Calculations on Ga₄Y₃N₇ (gallium yttrium nitride) (space group R3m) with PET-OMat-S (machine-learned potential) yield a wavenumber of the lowest-lying optical phonon at the Brillouin zone centre (negative if imaginary) of -227.2 cm^-1.